An In-for-Zn substitution (8-fold site) in Zn₄Mg₆Ba (P6̄m2, No. 187) (1 in 12) was studied in r²SCAN+SOC (remark: doubtful: it includes the strain energy of another functional's geometry), where its substitution energy equals -0.40 eV.

Within PET-OMat-S (machine-learned potential), Ag substituting for Sn (site 2 of 2) in PbSn4Te5 (C2/m) (1 in 12) is found to have a substitution energy of 0.45 eV.

V substituting for Si in AlSiCN (P3m1) (1 in 18) was studied in HSE06 (remark: doubtful: it includes the strain energy of another functional's geometry), where its substitution energy equals 1.90 eV.

S substituting for B in AlB2-type ZrB2 (P6/mmm) (1 in 16) was studied in PBEsol, where its substitution energy equals 3.70 eV.

Within SevenNet-l3i5 (machine-learned potential), Bi substituting for Ge (next to 3 Ge and 1 Si) in GeSi3 (Pm) (1 in 8) is found to have a substitution energy of 1.31 eV.

A Pb-for-Bi substitution in BiAu₇Ba₂ (P4̄m2, No. 115) (1 in 4) was studied in SevenNet-0 (machine-learned potential), where its substitution energy equals 0.01 eV.

Within MACE-MPA-0 (machine-learned potential), a B-for-N substitution in FeBa₃N₃ (P6₃/m, No. 176) (1 in 12) is found to have a substitution energy of 2.97 eV.

A Cl-for-O substitution (5-fold site) in ZnSr₂TeO₆ (C2/m, No. 12) (1 in 24) was studied in PBEsol+D3(BJ) (remark: doubtful: it includes the strain energy of another functional's geometry), where its substitution energy equals 3.02 eV.

An In-for-Ti substitution in TiSe₂ (C2/m, No. 12) (1 in 12) was studied in r²SCAN+D3(BJ), where its substitution energy equals 3.04 eV.

Within LDA, a Cr-for-Cu substitution (site 2 of 2) in ZnCu₂GeTe₄ (I4̄, No. 82) (1 in 8) (remark: doubtful: it includes the strain energy of another functional's geometry) is found to have a substitution energy of 1.31 eV.

Within r2SCAN, a Se-for-O substitution in Sc₄La₂Ge₃O₂ (I4/mmm, No. 139) (1 in 6) is found to have a substitution energy of 4.95 eV.

Within PBEsol, a Zn-for-Mn substitution in Fe₄Mn (R3̄m, No. 166) (1 in 7) is found to have a substitution energy of 0.03 eV.